{"formula": "GeMn2V", "sg": "Fm-3m, #225", "case": "(110) slab", "xc": "RPBE", "remark": "on (110), next to Mn and V", "dissociative chemisorption energy of CO with fragments on neighbouring sites at the RPBE level [eV]": -3.05}